DFT results

At the DFT (r2SCAN) level, Ru substituting for Al at the coincidence interface of Al-terminated θ-CuAl2(001) with O-terminated α-quartz SiO2(0001) (one solute atom per 1.08 nm², matched at 3:5 surface cells, rotated by 15°, SiO2 strained by 3.5% and -0.4%) (remark: not checked against measurements; an idealized interface, with no sites tried inside the SiO2; the partner has distorted; a lower, rearranged form isn't counted; may depend strongly on the coverage; the conductor would break within itself first; the fracture surfaces are metastable; the bare oxygen-rich face may have a lower form) shows a ΔE_FS of a substitutional solute, bulk CuAl2 site to CuAl2 fracture surface (negative if bound) of -0.37 eV.